Calculated properties

[r²SCAN] orthorhombic ZnHgBeSe3 (space group Imm2, #44), lattice fixed to that of BeHgZnS3 (remark: without LO-TO splitting): highest Γ-point phonon frequency = 564 cm^-1
[MACE-MPA-0 (machine-learned potential)] monoclinic TlHg2LiTe2Se2 (space group C2, #5) (remark: without LO-TO splitting): highest Γ-point phonon frequency = 294 cm^-1
[PET-OMAD-S (machine-learned potential)] tetragonal Al6NiCo3Ti2 (space group I4mm, #107), at a pressure of 3 GPa (remark: without LO-TO splitting): highest Γ-point phonon frequency = 393 cm^-1
[MACE-MPA-0 (machine-learned potential)] Ba3Ga3Ge2SbO14 (space group P321) (remark: without LO-TO splitting): highest Γ-point phonon frequency = 750 cm^-1
[GGA-PBEsol] rhombohedral Al7P6As (space group R3m, #160) (remark: without LO-TO splitting): highest Γ-point phonon frequency = 476 cm^-1
[SevenNet-0 (machine-learned potential)] Y4P3Se (space group I4/mmm) (remark: without LO-TO splitting): highest Γ-point phonon frequency = 304 cm^-1
[PET-OMAD-S (machine-learned potential)] monoclinic Ta3Li2NaO6 (space group Cm, #8) (remark: without LO-TO splitting): highest Γ-point phonon frequency = 629 cm^-1
[rVV10] trigonal TaTi2S5Se (space group P3m1, #156), at a pressure of 1.5 GPa (remark: without LO-TO splitting): highest Γ-point phonon frequency = 381 cm^-1
[r²SCAN] monoclinic AlZnNi3Ca (space group P2/m, #10), -1% axial strain in the [100] direction (remark: without LO-TO splitting): highest Γ-point phonon frequency = 370 cm^-1
[GGA-PBEsol] YSc3O8 (space group Cm), -0.8% biaxial strain in the (010) plane (remark: without LO-TO splitting): highest Γ-point phonon frequency = 934 cm^-1
[GGA-PBEsol] monoclinic AlSn3Ca2 (space group Cm, #8) (remark: without LO-TO splitting): highest Γ-point phonon frequency = 240 cm^-1
[rVV10+SOC] trigonal MgRaPH (space group P3m1, #156), +1% isotropic strain within the (0001) plane (remark: without LO-TO splitting): highest Γ-point phonon frequency = 998 cm^-1